Calculated properties

Q: What does CHGNet 0.3.0 (machine-learned potential) give for SrCoPdO₆ (space group P312, #149)?
A: The volume is 13 Å³ per atom.